Ni3RuY2 (space group R-3m) by HISS+SOC -> calculated band-gap energy 0.00 eV
ordered Mg0.5Cd0.25Zn0.25Te (space group P-4m2), +3% (110) biaxial strain by N12-SX -> calculated band-gap energy 2.24 eV
CLaSi2V2 (space group P4/mmm), using the LaMo2Si2C cell parameters by GGA-PBEsol -> ρ_ph(300 K) in the ab plane 42.82 μΩ cm, c-axis resistivity due to electron-phonon scattering at 300 K 58.55 μΩ cm, electron-phonon coupling strength λ 0.274, mean free path of electrons at 300 K 4.975 nm
AlIrMnTa (space group F-43m), ε_[111] = +0.75%, uniaxial by r²SCAN -> strain energy 0.898 meV atom⁻¹, tension-positive uniaxial stress 2.717 GPa